DFT results

crystal; case; theory; remark; result
amorphous In-Ga-Zn-O (In:Ga:Zn = 10:1:1); 6 Zn atoms, defect-free, melt-quenched sample 6; HSE06 on r2SCAN geometries; "such values missed their lab check; a learned potential made the glass"; "avg. ⁶⁷Zn QCC magnitude (C_Q, all sites) 19.1 MHz; mean absolute value of C_Q (e²qQ/h) for ⁶⁷Zn in the 4 ZnO4 polyhedra 20.4 MHz"
a-Ga-Zn-O (cation ratio Ga:Zn = 5:1); 12 Zn atoms, defect-free, melt-quenched sample 3; DFT-r2SCAN; "such values missed their lab check; a learned potential made the glass"; "avg. ⁶⁷Zn QCC magnitude (C_Q, all sites) 19.6 MHz; mean absolute value of C_Q (e²qQ/h) for ⁶⁷Zn in the 7 ZnO4 polyhedra 19.4 MHz; mean absolute value of C_Q (e²qQ/h) for ⁶⁷Zn in the 4 ZnO5 polyhedra 19.4 MHz"
a-Ga-Zn-O (cation ratio Ga:Zn = 1:1); 36 Zn atoms, defect-free, melt-quenched sample 6; HSE06 on r2SCAN geometries; "such values missed their lab check; a learned potential made the glass"; "avg. ⁶⁷Zn QCC magnitude (C_Q, all sites) 21.5 MHz; mean absolute value of C_Q (e²qQ/h) for ⁶⁷Zn in the 32 ZnO4 polyhedra 21.1 MHz; mean absolute value of C_Q (e²qQ/h) for ⁶⁷Zn in the 3 ZnO5 polyhedra 16.8 MHz"
amorphous In-Ga-Zn-O (In:Ga:Zn = 3:1:1); 14 Zn atoms, defect-free, melt-quenched sample 8; HSE06 on r2SCAN geometries; "such values missed their lab check; a learned potential made the glass"; "avg. ⁶⁷Zn QCC magnitude (C_Q, all sites) 22.8 MHz; mean absolute value of C_Q (e²qQ/h) for ⁶⁷Zn in the 9 ZnO4 polyhedra 23.3 MHz; mean absolute value of C_Q (e²qQ/h) for ⁶⁷Zn in the 3 ZnO5 polyhedra 14.4 MHz"